Computed values

Within r2SCAN+D3(BJ), Hg substituting for In in AuInSn (F-43m) (1 in 8) (remark: doubtful) is found to have a near-Fermi-level density of states (DOS, window half-width ≈ 0.4 eV) of 0.299 states/eV per atom.
The (100) surface of CdZn2SSe2 (I-4m2) (8.0 Å film) was studied in HSE06, where its calculated energy gap equals 2.6 eV.
Within HSE06, Hf substituting for Sr in BaSr2Pd (Cmcm) (1 in 12) is found to have an energy of substitution of 1.6 eV.
A neutral Hf vacancy defect (VHf) (next to 2 B and 4 C) in cubic B1 C3 Hf4 (#221) (32-atom supercell, referenced to the pure elements) was studied in LDA (remark: doubtful: it includes the strain energy of another functional's geometry), where its formation enthalpy equals 9.2 eV.
A neutral P antisite on the As site (PAs) in monoclinic As2 Bi1 La6 P3 (#12) (36-atom supercell, referenced to the pure elements) was studied in HSE06 (remark: doubtful: it includes the strain energy of another functional's geometry), where its formation enthalpy equals 0.1 eV.
A (110)-oriented film of Te1 Zr1 (thickness: approx. 10 Å) was studied in HISS, where its calculated energy gap equals 0.0 eV.
Within PBEsol, cubic Al1 Ba3 O1 (#221) is found to have a calculated energy gap of 0.0 eV.
Within MS-B86bl, a two-dimensional structure of Sn1 Te4 Zr1 is found to have a near-Fermi-level density of states (DOS, window half-width ≈ 0.4 eV) of 0.414 states/eV per atom.
Within HSE06, the (101) tetragonal Am1 Cl1 O1 surface (#129) (6.8 Å thin film) is found to have a magnetic moment of 2.0 Bohr magnetons per atom.
Sn substituting for In in YSc3In2N6 (P-3m1) (1 in 8) was studied in r2SCAN, where its lattice constant a equals 3.281 Å, its cell length c equals 15.83 Å, its average nearest-neighbor distance at the 6-coordinate dopant site equals 2.255 Å and its relative change in mean atomic volume equals -0.221 %.
the (110) triclinic Au1 La3 S6 surface (#2) (10.7 Å thin film) was studied in PBEsol+D3 (remark: doubtful: it includes the strain energy of another functional's geometry), where its specific surface energy equals 0.8 J/m^2.
Within r2SCAN+D4, a neutral P vacancy defect (VP) (site 1 of 5) in triclinic Al6 Ga4 P5 Sb5 (#1) (supercell of 40 atoms) is found to have a calculated energy of the lowest unoccupied state relative to the highest occupied state of 0.000 eV.
Within EV93, an Al-on-Ni substitution (AlNi) in cubic Ni1 Sb1 Yb1 (#216) (1 out of 8) (remark: 4f moments left out) is found to have a near-Fermi-level density of states (DOS, window half-width ≈ 0.4 eV) of 0.751 states/eV per atom, a net magnetic moment of the simulation cell (spin only) of 0.001 μ_B and a largest single-site spin moment (m$_{max}$) of 0.000 μ_B.
Within HSE06, a Lu-on-Sc substitution (LuSc) (8-fold site) in rhombohedral Ga1 Pt1 Sc4 Zn2 (#166) (1 out of 16) is found to have an energy of substitution of 0.2 eV.
A (10$\bar{1}$0)-oriented film of Ag1 Sn1 Y1 (~8 Å thick, outermost Ag replaced by Cd) was studied in r2SCAN, where its E$_{vac}$ − E$_{F}$ equals 4.6 eV.
InGa2AlP3N (Cm) was studied in PBEsol, where its formation energy per atom equals -0.3 eV per atom.
A neutral C vacancy in Sc4GeCBi (P21/m) (28-atom cell, from the pure elements) was studied in rev-vdW-DF2 (remark: doubtful: it includes the strain energy of another functional's geometry), where its formation enthalpy equals 2.3 eV.
the (010) monoclinic Cs2 S4 Sr1 Zn2 surface (#12) (4.1 Å thin film) was studied in HSE06, where its electron affinity χ equals 1.7 eV.
A Pb-on-Fe substitution (PbFe) (site 1 of 3) in rhombohedral Fe1 Ga1 (#166) (1 out of 13) was studied in PBEsol, where its near-Fermi-level density of states (DOS, window half-width ≈ 0.4 eV) equals 0.707 states/eV per atom, its spin polarisation near the Fermi level equals -47.28 %, its net magnetic moment of the simulation cell (spin only) equals 23.04 μ_B and its largest single-site spin moment (m$_{max}$) equals 2.111 μ_B.
Au7Zn2Ga2 (Imm2) was studied in BEEF-vdW (remark: doubtful: it includes the strain energy of another functional's geometry), where its formation energy per atom equals -0.1 eV per atom.
Within r2SCAN, a neutral Pb antisite on the Se site (PbSe) in triclinic Pb7 S2 Se2 Te3 (#2) (28-atom supercell, referenced to the pure elements) is found to have a formation enthalpy of 2.9 eV.
orthorhombic Dy1 Ru2 Si2 (#69) was studied in PBEsol, where its magnetic moment equals 1.0 Bohr magnetons per atom.
Within PET-OMat-S (machine-learned potential), monoclinic Ge2 Ni1 Ru3 Si1 Zr2 (#6) is found to have a volume of 16 Å^3/atom.
tetragonal Fe2 Ni5 Pd1 (#139) was studied in PBEsol+DMFT, where its largest lasting magnetic moment of any d shell in the paramagnetic regime equals 2.640 μ_B and its instantaneous d-shell moment (maximum over sites) equals 2.828 μ_B.
Within r2SCAN+D4, an As-on-O substitution (AsO) in tetragonal Ba1 Cu2 O2 (#141) (1 out of 12) is found to have a net magnetic moment of the simulation cell (spin only) of 1 μ_B and a largest single-site spin moment (m$_{max}$) of 0.184 μ_B.
Within BEEF-vdW, Br substituting for S (site 2 of 5) in Nb2W2S5Te3 (Cm) (1 in 10) (remark: doubtful: the cells may differ in a second way, such as a distortion that only some of them made, so their differences needn't come from the stated change) is found to have a near-Fermi-level density of states (DOS, window half-width ≈ 0.4 eV) of 0.374 states/eV per atom.
An Au-on-Pd substitution (AuPd) in rhombohedral Pd3 Pt5 (#166) (1 out of 12) was studied in r2SCAN, where its energy of substitution equals 0.2 eV.
Within PBEsol+D3(BJ), the (111) cubic Ca6 O1 Sn2 surface (#225) (11.2 Å thin film) (remark: doubtful: it includes the strain energy of another functional's geometry) is found to have a specific surface energy of 1.2 J/m^2.
Within r2SCAN, a Mo-on-Ta substitution (MoTa) in cubic Co7 Ta1 (#225) (1 out of 4) is found to have a lattice constant a of 7.150 Å, an average nearest-neighbor distance at the 12-coordinate dopant site of 2.503 Å and a relative change in mean atomic volume of -0.750 %.
A (010) film of Nb2C (about 8 Å thick, with Zr for the outermost Nb) was studied in PBEsol, where its E$_{vac}$ − E$_{F}$ equals 3.0 eV.
A neutral S vacancy defect (VS) (site 2 of 2) in trigonal Cu2 Ge1 S4 Sr1 (#154) (supercell of 24 atoms) was studied in DD-RSH-CAM, where its calculated maximum gap around the Fermi energy equals 2.952 eV and its calculated energy of the lowest unoccupied state relative to the highest occupied state equals 2.952 eV. In experiments on undoped Cu2 Ge1 S4 Sr1 (trigonal), the band gap is 2.8 eV.
A Li-on-Sn substitution (LiSn) in cubic BaSnO$_{3}$ (1 out of 8) was studied in DD-r2SCANH, where its calculated maximum gap around the Fermi energy equals 3.310 eV, its calculated energy of the lowest unoccupied state relative to the highest occupied state equals 0.580 eV, its net magnetic moment of the simulation cell (spin only) equals 3 μ_B and its largest single-site spin moment (m$_{max}$) equals 0.359 μ_B. When undoped BaSnO3 (cubic perovskite, Pm-3m) is measured, the band gap is 2.99 eV (single crystal, 297 K, indirect, optical transmission).